In4AlP2As3 (010) [Cm, monoclinic], film thickness 6.3 Å / r²SCAN / surface energy σ 0.72 J/m2
TaNbNi2Al4 [Cm], (010) surface, 9.4 Å film / r²SCAN / surface energy σ 1.94 J/m2
In2Al3P3As2 (010) [Imm2, orthorhombic], film thickness 8.1 Å / HSE06 / surface energy σ 0.77 J/m2
CaNiGa4 (001) [Pmma, orthorhombic], film thickness 6.8 Å / BEEF-vdW (remark: doubtful: it includes the strain energy of another functional's geometry) / surface energy σ 0.66 J/m2
Mg4Y3Cu2 (001) [C2/m, monoclinic], film thickness 7.6 Å / MS1 (remark: doubtful: it includes the strain energy of another functional's geometry) / surface energy σ 0.84 J/m2
lacunar spinel V4GeSe8 (001), film thickness 5.0 Å / LDA+SOC (remark: doubtful: it includes the strain energy of another functional's geometry) / surface energy σ 0.49 J/m2
LaIrIn2 [Cmcm], (001) surface, 8.1 Å film / rev-vdW-DF2 (remark: doubtful: it includes the strain energy of another functional's geometry) / surface energy σ 1.20 J/m2
Rb2LaOsO6 [Fm-3m], (110) surface, 12.1 Å film / SCAN+rVV10 (remark: doubtful: it includes the strain energy of another functional's geometry) / surface energy σ 0.97 J/m2